1. one CH4 molecule on free-standing graphene with a six-atom hole (one ring) whose 6 rim atoms are replaced by N: transition-state theory on r²SCAN+rVV10 (remark: not checked against measurements; the molecule can also react with the sheet; rough, by a factor of ten or more; no tunnelling) log10 of the rate of crossing the barrier through the sheet in s⁻¹ (per opening, from the gas at 1 bar, 25 °C) -16.1, log10 of the prefactor for crossing the barrier through the sheet in s⁻¹ (per opening, from the gas at 1 bar, 25 °C) 4.1, log10 of the rate of crossing the barrier through the sheet in s⁻¹ (per opening, from the gas at 1 bar, 400 °C) -3.8, log10 of the prefactor for crossing the barrier through the sheet in s⁻¹ (per opening, from the gas at 1 bar, 400 °C) 5.1
2. one Ne atom on free-standing monolayer h-BN with a divacancy: transition-state theory on r²SCAN+rVV10 (remark: not checked against measurements; bonds of the sheet break open; rough, by a factor of ten or more; no tunnelling) log10 of the rate of crossing the barrier through the sheet in s⁻¹ (per opening, from the gas at 1 bar, 25 °C) -40.2, log10 of the prefactor for crossing the barrier through the sheet in s⁻¹ (per opening, from the gas at 1 bar, 25 °C) 6.0, log10 of the rate of crossing the barrier through the sheet in s⁻¹ (per opening, from the gas at 1 bar, 400 °C) -14.2, log10 of the prefactor for crossing the barrier through the sheet in s⁻¹ (per opening, from the gas at 1 bar, 400 °C) 6.2
3. one Ar atom on free-standing graphene with a divacancy whose 4 rim atoms are replaced by O: transition-state theory on HSE06-D3(BJ) on r²SCAN+rVV10 geometries (remark: not checked against measurements; rough, by a factor of ten or more; no tunnelling) log10 of the rate of crossing the barrier through the sheet in s⁻¹ (per opening, from the gas at 1 bar, 25 °C) -94.6, log10 of the rate of crossing the barrier through the sheet in s⁻¹ (per opening, from the gas at 1 bar, 400 °C) -38.7
4. one CO molecule on free-standing monolayer h-BN with a ten-atom hole (two fused rings) whose 8 rim atoms each carry one H, the relaxed defect's two sides differ, and one is called the upper: transition-state theory on r²SCAN+rVV10 (remark: not checked against measurements; rough, by a factor of ten or more; no tunnelling) log10 of the rate of crossing the barrier through the sheet in s⁻¹ (per opening, from the gas at 1 bar, 25 °C) 2.5, log10 of the prefactor for crossing the barrier through the sheet in s⁻¹ (per opening, from the gas at 1 bar, 25 °C) 5.4, log10 of the rate of crossing the barrier through the sheet in s⁻¹ (per opening, from the gas at 1 bar, 400 °C) 4.6, log10 of the prefactor for crossing the barrier through the sheet in s⁻¹ (per opening, from the gas at 1 bar, 400 °C) 5.9
5. single P atom on freestanding pristine 1L h-BN: transition-state theory on HSE06-D3(BJ) on r²SCAN+rVV10 geometries (remark: not checked against measurements; bonds of the sheet break open; the guest pulls one of the sheet's atoms from its place; the atom probably desorbs more easily than it passes; assumes that the spin changes freely; rough, by a factor of ten or more; no tunnelling) log10 of the rate of crossing the barrier through the sheet in s⁻¹ (from where it lands, 25 °C) -90.9, log10 of the rate of crossing the barrier through the sheet in s⁻¹ (from where it lands, 400 °C) -34.6